N₂TiZr in Cmmm, neutral N-site vacancy (VN) (site 2 of 4), 32 atoms per supercell, pure elements as reference by PBEsol (remark: doubtful) => formation enthalpy 3.10 eV
rock salt scandium phosphide in Fm3̄m, neutral P-site vacancy (VP), 32-site supercell, μ_P at the P-rich limit by SevenNet-l3i5 (machine-learned potential) => formation enthalpy 3.01 eV
GeO₈SiSn₂ in C2/m, neutral antisite Ge on the Sn sublattice (GeSn), 36 atoms per supercell, pure elements as reference by r2SCAN (remark: doubtful: it includes the strain energy of another functional's geometry) => formation enthalpy -0.17 eV
GeSi₂ in P3m1, neutral Si-site vacancy (VSi) (site 3 of 8), 48-site supercell, μ_Ge at the Ge-rich limit by PBEsol (remark: doubtful: it includes the strain energy of another functional's geometry) => formation enthalpy 2.86 eV